DFT results

When interstitial nickel diffusion in cubic W (Pm-3n, cubic) is calculated with r²SCAN (remark: this method missed its lab check), the energy of the highest saddle above the substitutional guest is 4.80 eV.